Simulation summary

When Ni4GeSi3 in R3 (-3.6% biaxial strain in the (0001) plane) is calculated with DFT-PBE, the strain perpendicular to the (0001) plane is 4.860 %.